DFT results

Tl2Hg2UI6 (C2/m) / r2SCAN+rVV10 / formation enthalpy: -0.7 eV atom⁻¹
NaLuAs2O7 (C2) / r2SCAN / formation enthalpy: -2.1 eV atom⁻¹
Y2Ni2Pt5Al (P4/mbm) / r2SCAN / formation enthalpy: -0.9 eV atom⁻¹
PtZnBi (F-43m, No. 216) / r2SCAN / formation enthalpy: -0.3 eV atom⁻¹
Na5NdW4O16 (I41/a) / r2SCAN / formation enthalpy: -2.5 eV atom⁻¹
Ta7Al6 (R-3m, No. 166) / r2SCAN / formation enthalpy: -0.2 eV atom⁻¹
VPd6Au2 (P-62m, No. 189) / r2SCAN / formation enthalpy: -0.2 eV atom⁻¹
YTaGe (I4/mmm) / r2SCAN / formation enthalpy: -0.7 eV atom⁻¹